Simulation summary

HSE06 hybrid DFT run on rhombohedral ScAlN2 [R3m] finished: calculated minimum direct band gap = 4.372 eV